First-principles data

Calculations on interstitial hydrogen in low-density amorphous InGaZnO4 (5.24 g/cm³) with HISS (remark: a learned potential made the glass; not checked against measurements; some of its traps are shallow in r2SCAN, and may ionise in a larger cell) yield a standard deviation over samples of the transition level (+1/-1, between each charge's most stable site) of 0.20 eV.